Calculated properties

Crystal; Functional; Remark; Electron barrier from the first layer into the second [eV]
LaAl0.75Y0.25O3/NaNb0.75Sb0.25O3 heterojunction grown on SrTiO3(001); a dielectric-dependent hybrid + SOC; this method failed a lab check: barrier for electrons; -2.67